Calculations on WMoO6 [R3m] (at 2 GPa) with HSE06 hybrid DFT yield a theoretical band gap of 3.4 eV.